- amorphous InGaZnO_x (In/Ga/Zn molar ratio 5/1/3), O atom (of those within 4 Å) whose 1s level changes most at an O vacancy (charge +2): r²SCAN with half a core hole (remark: such values missed their lab check; a learned potential made the glass; some sites aren't minima in HSE06; some sites include a lasting rearrangement of the glass) centroid of the O K-edge absorption (over 528 to 548 eV, with 1 eV broadening, calibrated to ZnO's measured peak, mean over 27 sites) 538.53 eV, centroid of the O K-edge absorption (over 528 to 548 eV, with 1 eV broadening, calibrated to ZnO's measured peak, lowest of 27 sites) 538.01 eV, centroid of the O K-edge absorption (over 528 to 548 eV, with 1 eV broadening, calibrated to ZnO's measured peak, highest of 27 sites) 538.99 eV, scatter (1σ) of the centroid of the O K-edge absorption (over 27 sites) 0.27 eV, centroid of the O K-edge absorption (over 528 to 548 eV, with 1 eV broadening, calibrated to ZnO's measured peak, mean over the 6 sites where it's bonded to 2 In and 2 Zn) 538.43 eV, centroid of the O K-edge absorption (over 528 to 548 eV, with 1 eV broadening, calibrated to ZnO's measured peak, mean over the 5 sites where it's bonded to 3 In and 1 Zn) 538.32 eV
- amorphous InGaZnO₄ with a low mass density of 5.24 g cm⁻³, random O atom, defect-free: r²SCAN with half a core hole (remark: such values missed their lab check; a learned potential made the glass) centroid of the O K-edge absorption (over 528 to 548 eV, with 1 eV broadening, calibrated to ZnO's measured peak, mean over the 4 sites where it's bonded to 1 Ga and 2 Zn) 539.04 eV, centroid of the O K-edge absorption (over 528 to 548 eV, with 1 eV broadening, calibrated to ZnO's measured peak, mean over the 3 sites where it's bonded to 2 In and 1 Ga) 538.71 eV, centroid of the O K-edge absorption (over 528 to 548 eV, with 1 eV broadening, calibrated to ZnO's measured peak, mean over the 7 sites where it's bonded to 2 In and 2 Zn) 538.69 eV, centroid of the O K-edge absorption (over 528 to 548 eV, with 1 eV broadening, calibrated to ZnO's measured peak, mean over the 6 sites where it's bonded to 1 In and 2 Ga) 538.93 eV, centroid of the O K-edge absorption (over 528 to 548 eV, with 1 eV broadening, calibrated to ZnO's measured peak, mean over the 13 sites where it's bonded to 1 In, 1 Ga and 1 Zn) 538.80 eV, centroid of the O K-edge absorption (over 528 to 548 eV, with 1 eV broadening, calibrated to ZnO's measured peak, mean over the 3 sites where it's bonded to 1 In, 1 Ga and 2 Zn) 538.91 eV